First-principles data

AgCuIn2S4 (space group I-42m) by PBEsol => V/N 22 Å3/atom
CsLiSnBr4Cl2 (space group C2), -2% biaxial strain in the (001) plane by SG4 => V/N 35 Å3/atom
ScCu5 (space group P6/mmm) by PBEsol => V/N 13 Å3/atom
Mo2PtS6 (space group C2/m) by rVV10 => V/N 19 Å3/atom
HfZrSnS6 (space group Cm) by rVV10 => V/N 23 Å3/atom
CaPdRuSiGe (space group C2221) by HSE06 => V/N 17 Å3/atom
HfPdAgSn (space group F-43m) by PBEsol+SOC => V/N 18 Å3/atom
MgLu2HfO6 (space group R-3) by LDA => V/N 12 Å3/atom